First-principles data

cubic SnSr₆O₈ in No. 225, interstitial Sn (Snᵢ), in the growth regime where the defect forms most readily
functional: r2SCAN with HSE06 band edges
remark: further charges may be stable
formation energy with the Fermi level at midgap: -0.95 eV

phenacite-type lithium tungstate
functional: DFT (r2SCAN)
Fröhlich α (electrons): 8.68

monoclinic Cu₂CeLaO₂Te₂ in No. 6
functional: DFT (r2SCAN)
E_f: -2.05 eV atom⁻¹

tetragonal Ir₂USi₂ in No. 139
functional: DFT (r2SCAN)
electric field gradient (EFG) V_zz at iridium nuclei: -9.47 ×10²¹ V/m²
asymmetry parameter η of the Ir EFG tensor: 0.00
Ir NQCC (absolute value): 187 MHz
position of the highest-frequency peak in the iridium NQR spectrum: 93.4 MHz
electric field gradient (EFG) V_zz at silicon nuclei: 0.98 ×10²¹ V/m²

hexagonal Al₃AuMg₃Si₂ in No. 189
functional: DFT (r2SCAN)
electric field gradient (EFG) V_zz at gold nuclei: -2.32 ×10²¹ V/m²
asymmetry parameter η of the Au EFG tensor: 0.00

tetragonal CoFr₂Cl₅ in No. 107
functional: r2SCAN+U+rVV10
energy above the convex hull: 72 meV atom⁻¹
crystal density: 4.22 g/cm³
ΔE_f with SOC: -1.506 eV atom⁻¹

rhombohedral lanthanum aluminate, Ca–F defect pair (Ca_La–F_O)
functional: hybrid DFT (HSE06)
binding energy of the complex (energy released on pairing) for (Ca_La-F_O)⁺¹ from Ca_La⁰ + F_O⁺¹: 0.16 eV
binding energy of the complex (energy released on pairing) for (Ca_La-F_O)⁰ from Ca_La⁻¹ + F_O⁺¹: 0.28 eV

monoclinic Tl₂K₂Se₂S in No. 12
functional: r2SCAN shifted to the HSE06 gap + SOC
energy at which direct absorption first reaches 10 per micrometre: 0.92 eV

monoclinic V₄CrCuO₁₂ in No. 5
functional: r2SCAN + SOC
μ_orb of Cu (spins ∥ [−0.13 0 1]): 0.005 μB
μ_orb of Cr (spins ∥ [−0.13 0 1]): -0.028 μB

orthorhombic PdIr₅ in No. 65
functional: DFT (r2SCAN)
asymmetry parameter η of the Pd EFG tensor: 0.32

Cs2YbCl4 in I4/mmm
functional: GW (G₀W₀@r2SCAN)
calculated lowest direct bandgap: 2.81 eV
calculated energy gap including spin-orbit interaction: 2.29 eV
calculated minimum direct band gap with spin-orbit coupling: 2.29 eV

rhombohedral Ti₇Ca₂O₁₆ in No. 148, electrons in the conduction band
functional: HSE06 + SOC
remark: The electrons are so heavy that they may hop rather than move in bands, which the calculation assumes
maximum power factor divided by relaxation time at 300 K: 21 ×10¹⁰ W/(m K² s)
maximum power factor divided by relaxation time at 600 K: 27 ×10¹⁰ W/(m K² s)
maximum power factor divided by relaxation time at 900 K: 28 ×10¹⁰ W/(m K² s)

orthorhombic IrPuKO₆ in No. 74, 193Ir nuclear gamma resonance (NGR) spectrum
functional: DFT (r2SCAN)
ΔE_Q(Ir): -1.42 mm/s
electric field gradient (EFG) V_zz at iridium nuclei: -9.11 ×10²¹ V/m²
asymmetry parameter η of the Ir EFG tensor: 0.24

monoclinic Ni₂BaS₄ in No. 11
functional: HSE06 + SOC
S_undoped(900 K): -305 μV/K

monoclinic ordered Hf₀.₅Ti₀.₅O₂ in No. 13, substitutional Nb impurity at the Ti site (Nb_Ti), in the growth regime where the defect forms most readily
functional: r2SCAN with HSE06 band edges
remark: further charges may be stable
defect formation energy of the +1 charge state for E_F at the valence band edge: -3.28 eV
defect formation energy of the 0 charge state for E_F at the valence band edge: 0.78 eV

triclinic diiron nitride (Fe₂N) in No. 2
functional: r2SCAN + SOC
magnetocrystalline anisotropy energy per unit volume: 1.02 MJ/m³
magneto-crystalline anisotropy energy E_MCA: 0.097 meV per magnetic atom
anisotropy field B_a: 2.1 T
magnetic hardness parameter √(K/(μ₀M_s²)): 0.95
upper limit of the energy product: 282 kJ/m³